First-principles data

1. tetragonal RaMn2P2 (space group I4/mmm): r2SCAN meta-GGA phosphorus electric field gradient (Vzz) -0.80 ×10²¹ V/m², electric field gradient asymmetry η at the phosphorus nucleus 0.00
2. rhombohedral MgNb3Fe8 (space group R3m): r2SCAN meta-GGA magnesium electric field gradient (Vzz) 0.08 ×10²¹ V/m², electric field gradient asymmetry η at the magnesium nucleus 0.00, magnitude of CQ(Mg) 0.405 MHz, Mg NQR frequency ν_NQR (highest line) 0.122 MHz
3. monoclinic Sr3CeTh2N6 (space group C2/m): r2SCAN meta-GGA cerium electric field gradient (Vzz) 14.5 ×10²¹ V/m², electric field gradient asymmetry η at the cerium nucleus 0.00, thorium electric field gradient (Vzz) 38.1 ×10²¹ V/m², electric field gradient asymmetry η at the thorium nucleus 0.01, magnitude of CQ(Th) 2865 MHz, Th NQR frequency ν_NQR (highest line) 859 MHz
4. monoclinic NaLiTiN2 (space group C2/m): r2SCAN meta-GGA sodium electric field gradient (Vzz) -1.66 ×10²¹ V/m², electric field gradient asymmetry η at the sodium nucleus 0.35, magnitude of CQ(Na) 4.16 MHz, Na NQR frequency ν_NQR (highest line) 2.12 MHz, lithium electric field gradient (Vzz) 0.069 ×10²¹ V/m², electric field gradient asymmetry η at the lithium nucleus 0.23
5. VMo4Ir5 (space group P4/mmm): r2SCAN meta-GGA vanadium electric field gradient (Vzz) 1.03 ×10²¹ V/m², electric field gradient asymmetry η at the vanadium nucleus 0.00, magnitude of CQ(V) 1.29 MHz, V NQR frequency ν_NQR (highest line) 0.277 MHz
6. monoclinic Ca2Zn2In (space group C2/m): r2SCAN meta-GGA indium electric field gradient (Vzz) 9.37 ×10²¹ V/m², electric field gradient asymmetry η at the indium nucleus 0.60, magnitude of CQ(In) 175 MHz, In NQR frequency ν_NQR (highest line) 28.3 MHz
7. monoclinic Au8In3Sn (space group Cm): r2SCAN meta-GGA tin electric field gradient (Vzz) 4.55 ×10²¹ V/m², electric field gradient asymmetry η at the tin nucleus 0.61
8. Sn3W(PO4)6 (space group R3): r2SCAN meta-GGA tungsten electric field gradient (Vzz) -1.96 ×10²¹ V/m², electric field gradient asymmetry η at the tungsten nucleus 0.00
9. tetragonal Ru4Ga3B2 (space group P4/mmm): r2SCAN meta-GGA boron electric field gradient (Vzz) -0.51 ×10²¹ V/m², electric field gradient asymmetry η at the boron nucleus 0.52, magnitude of CQ(B) 0.499 MHz, B NQR frequency ν_NQR (highest line) 0.261 MHz
10. rhombohedral CrSnSe3 (space group R-3): r2SCAN meta-GGA selenium electric field gradient (Vzz) 10.6 ×10²¹ V/m², electric field gradient asymmetry η at the selenium nucleus 0.82
11. monoclinic CoSnAs (space group P21/c): r2SCAN meta-GGA cobalt electric field gradient (Vzz) 1.76 ×10²¹ V/m², electric field gradient asymmetry η at the cobalt nucleus 0.93, magnitude of CQ(Co) 17.8 MHz, Co NQR frequency ν_NQR (highest line) 3.46 MHz, tin electric field gradient (Vzz) 17.4 ×10²¹ V/m², electric field gradient asymmetry η at the tin nucleus 0.34
12. tetragonal Cu4In (space group I4/m): r2SCAN meta-GGA copper electric field gradient (Vzz) 1.25 ×10²¹ V/m², electric field gradient asymmetry η at the copper nucleus 0.81, magnitude of CQ(Cu) 6.66 MHz, Cu NQR frequency ν_NQR (highest line) 3.68 MHz, indium electric field gradient (Vzz) 1.82 ×10²¹ V/m², electric field gradient asymmetry η at the indium nucleus 0.00
13. C4H10Bi (space group P21/c): r2SCAN+rVV10 bismuth electric field gradient (Vzz) -45.7 ×10²¹ V/m², electric field gradient asymmetry η at the bismuth nucleus 0.21, magnitude of CQ(Bi) 467 MHz, Bi NQR frequency ν_NQR (highest line) 77.5 MHz
14. tetragonal FrMgP (space group P4/nmm): r2SCAN+rVV10 francium electric field gradient (Vzz) 6.53 ×10²¹ V/m², electric field gradient asymmetry η at the francium nucleus 0.00, magnesium electric field gradient (Vzz) 0.82 ×10²¹ V/m², electric field gradient asymmetry η at the magnesium nucleus 0.00, magnitude of CQ(Mg) 3.94 MHz, Mg NQR frequency ν_NQR (highest line) 1.18 MHz
15. monoclinic Y4CoRu (space group C2/c): r2SCAN meta-GGA cobalt electric field gradient (Vzz) 2.19 ×10²¹ V/m², electric field gradient asymmetry η at the cobalt nucleus 0.69, magnitude of CQ(Co) 22.2 MHz, Co NQR frequency ν_NQR (highest line) 4.52 MHz, ruthenium electric field gradient (Vzz) 4.90 ×10²¹ V/m², electric field gradient asymmetry η at the ruthenium nucleus 0.08
16. tetragonal LaGaO3 (space group I4/mcm): r2SCAN meta-GGA lanthanum electric field gradient (Vzz) -14.5 ×10²¹ V/m², electric field gradient asymmetry η at the lanthanum nucleus 0.00, magnitude of CQ(La) 72.4 MHz, La NQR frequency ν_NQR (highest line) 15.5 MHz, gallium electric field gradient (Vzz) -0.36 ×10²¹ V/m², electric field gradient asymmetry η at the gallium nucleus 0.00
17. cubic Rb2LiBiF6 (space group Fm-3m): r2SCAN meta-GGA rubidium electric field gradient (Vzz) 0.00 ×10²¹ V/m², lithium electric field gradient (Vzz) 0.00 ×10²¹ V/m², bismuth electric field gradient (Vzz) 0.00 ×10²¹ V/m², fluorine electric field gradient (Vzz) 4.80 ×10²¹ V/m², electric field gradient asymmetry η at the fluorine nucleus 0.00
18. Na2AgPaCl8 (space group P2/m): r2SCAN+rVV10 sodium electric field gradient (Vzz) 0.70 ×10²¹ V/m², electric field gradient asymmetry η at the sodium nucleus 0.14, magnitude of CQ(Na) 1.75 MHz, Na NQR frequency ν_NQR (highest line) 0.879 MHz, silver electric field gradient (Vzz) -16.1 ×10²¹ V/m², electric field gradient asymmetry η at the silver nucleus 0.22
19. Nb10Ge6P (space group P-31m): r2SCAN meta-GGA germanium electric field gradient (Vzz) 8.02 ×10²¹ V/m², electric field gradient asymmetry η at the germanium nucleus 0.66, magnitude of CQ(Ge) 38.0 MHz, Ge NQR frequency ν_NQR (highest line) 6.11 MHz, phosphorus electric field gradient (Vzz) -1.06 ×10²¹ V/m², electric field gradient asymmetry η at the phosphorus nucleus 0.00
20. trigonal AcInPuO6 (space group P-31c): r2SCAN+U indium electric field gradient (Vzz) 3.03 ×10²¹ V/m², electric field gradient asymmetry η at the indium nucleus 0.00, magnitude of CQ(In) 56.5 MHz, In NQR frequency ν_NQR (highest line) 9.41 MHz, actinium electric field gradient (Vzz) -15.5 ×10²¹ V/m², electric field gradient asymmetry η at the actinium nucleus 0.00
21. monoclinic Ag3IF3 (space group C2/m): r2SCAN meta-GGA iodine electric field gradient (Vzz) -50.5 ×10²¹ V/m², electric field gradient asymmetry η at the iodine nucleus 0.70, magnitude of CQ(I) 840 MHz, I NQR frequency ν_NQR (highest line) 233 MHz
22. EuV2PoO8 (space group I-4m2): r2SCAN meta-GGA polonium electric field gradient (Vzz) -1.91 ×10²¹ V/m², electric field gradient asymmetry η at the polonium nucleus 0.00
23. Al(HPO4)(H2PO4)·H2O (space group P21/c): r2SCAN+rVV10 aluminum electric field gradient (Vzz) 0.22 ×10²¹ V/m², electric field gradient asymmetry η at the aluminum nucleus 0.85, magnitude of CQ(Al) 0.796 MHz, Al NQR frequency ν_NQR (highest line) 0.216 MHz
24. Ti4Nb2In2C (space group I4/mmm): r2SCAN meta-GGA titanium electric field gradient (Vzz) -8.30 ×10²¹ V/m², electric field gradient asymmetry η at the titanium nucleus 0.04, magnitude of CQ(Ti) 49.6 MHz, Ti NQR frequency ν_NQR (highest line) 10.6 MHz, niobium electric field gradient (Vzz) -16.9 ×10²¹ V/m², electric field gradient asymmetry η at the niobium nucleus 0.00
25. hexagonal SrHfCu4Al2 (space group P-6m2): r2SCAN meta-GGA strontium electric field gradient (Vzz) -2.48 ×10²¹ V/m², electric field gradient asymmetry η at the strontium nucleus 0.00, magnitude of CQ(Sr) 18.3 MHz, Sr NQR frequency ν_NQR (highest line) 3.05 MHz, hafnium electric field gradient (Vzz) -10.1 ×10²¹ V/m², electric field gradient asymmetry η at the hafnium nucleus 0.00
26. La4RuIn (space group F-43m): r2SCAN meta-GGA ruthenium electric field gradient (Vzz) 7.12 ×10²¹ V/m², electric field gradient asymmetry η at the ruthenium nucleus 0.00, magnitude of CQ(Ru) 79.2 MHz, Ru NQR frequency ν_NQR (highest line) 23.8 MHz, indium electric field gradient (Vzz) 7.00 ×10²¹ V/m², electric field gradient asymmetry η at the indium nucleus 0.00
27. tetragonal BiMgPtO6 (space group P42nm): r2SCAN meta-GGA bismuth electric field gradient (Vzz) 19.2 ×10²¹ V/m², electric field gradient asymmetry η at the bismuth nucleus 0.24, magnitude of CQ(Bi) 196 MHz, Bi NQR frequency ν_NQR (highest line) 32.5 MHz, magnesium electric field gradient (Vzz) 0.78 ×10²¹ V/m², electric field gradient asymmetry η at the magnesium nucleus 0.12
28. Ba4Sr5Ir (space group I4/mmm): r2SCAN meta-GGA barium electric field gradient (Vzz) -0.31 ×10²¹ V/m², electric field gradient asymmetry η at the barium nucleus 0.03, magnitude of CQ(Ba) 1.78 MHz, Ba NQR frequency ν_NQR (highest line) 0.891 MHz
29. BaAl4O7 (space group Pmn21): r2SCAN meta-GGA barium electric field gradient (Vzz) 6.21 ×10²¹ V/m², electric field gradient asymmetry η at the barium nucleus 0.55, magnitude of CQ(Ba) 35.4 MHz, Ba NQR frequency ν_NQR (highest line) 18.6 MHz
30. YH3 (space group P63cm): r2SCAN meta-GGA yttrium electric field gradient (Vzz) 3.65 ×10²¹ V/m², electric field gradient asymmetry η at the yttrium nucleus 0.40
31. Y2FeIn3 (space group P63/mmc): r2SCAN meta-GGA yttrium electric field gradient (Vzz) 3.09 ×10²¹ V/m², electric field gradient asymmetry η at the yttrium nucleus 0.14, iron electric field gradient (Vzz) -4.58 ×10²¹ V/m², electric field gradient asymmetry η at the iron nucleus 0.07, indium electric field gradient (Vzz) -12.4 ×10²¹ V/m², electric field gradient asymmetry η at the indium nucleus 0.53
32. monoclinic Zr2AlSi (space group P21/m): r2SCAN meta-GGA aluminum electric field gradient (Vzz) 1.26 ×10²¹ V/m², electric field gradient asymmetry η at the aluminum nucleus 0.62, magnitude of CQ(Al) 4.45 MHz, Al NQR frequency ν_NQR (highest line) 1.25 MHz, silicon electric field gradient (Vzz) 0.58 ×10²¹ V/m², electric field gradient asymmetry η at the silicon nucleus 0.46